First-principles data

## cubic TaPtAl(100) slab (F-43m, #216), outermost layer Pt, subsurface TaAl, from the bulk band edges
HSE06 results
ionization energy: 5.6 eV

## hexagonal Ti5Sn3(0001) slab (P63/mcm, #193), outermost layer a half layer of Ti, subsurface Ti3Sn3
r2SCAN results
outer atoms move out from slab middle (Ti): -0.16 Å

## orthorhombic SrTeO4 (Pbcn, #60), La dopant on a Sr site (La_Sr), growth conditions most conducive to defect formation
r2SCAN with HSE06 band edges results
formation energy with Fermi level at valence band top (charge +1): -2.51 eV
formation energy with Fermi level at valence band top (charge -1): 5.00 eV

## triclinic BaSi7P10 (P1, #1), Si antisite on the P site (Si_P), Wyck. 1a, frac. coords. 0.92 0.64 0.17
r2SCAN with HSE06 band edges results
remark: further charges may be stable
zero phonon line (hole capture at charge -1): 0.84 eV
relaxation energy (hole capture at charge -1): 0.27 eV
mean phonon energy (hole capture at charge -1): 29 meV
lower bound on the Huang Rhys factor (hole capture at charge -1): 9.4
classical barrier to nonradiative capture (hole capture at charge -1): 0.30 eV
emission peak if radiative (hole capture at charge -1): 0.57 eV

## orthorhombic ordered Ba0.5Ca0.5O (Pnma, #62), Li dopant on a Ca site (Li_Ca)
r2SCAN with HSE06 band edges results
remark: further charges may be stable
unpaired electrons (charge 0): 1
unpaired electrons (charge -1): 0.00

## Y0.7Sc1.3Si2O7 (C2/m), random alloy
r2SCAN results
remark: The cell didn't keep the structure that is given, since the atoms of one kind of site moved 0.12 Å together, so its values are those of a distorted form
formation energy: -3.5 eV/atom

## C15 LaPt2 (Fd-3m), (110) surface, ending in half a plane of Pt over LaPt
r2SCAN results
outer atoms move out from slab middle (Pt): -0.24 Å

## orthorhombic NaCrF6(101) slab (Pnma, #62), outermost layer F, subsurface 2 F and Na2Cr
r2SCAN+U results
filled surface states above valence top: 0.28 eV
tensile surface stress averaged over directions: 0.3 N/m